Calculated properties

Ge$_{3}$H, two-dimensional crystal, chlorine replacing the outermost hydrogen / HSE / theoretical smallest direct gap 0.995 eV
Pb5S4Se (Immm), (100) surface, 8.6 Å film / r²SCAN (remark: doubtful: it includes the strain energy of another functional's geometry) / surface energy 0.3 J/m2